Calculated properties

With PBEsol, we obtain for LiAl₂ (P4/nmm) a density of 1.89 g/cm³ and a states at Fermi level of 0.32 per eV per atom.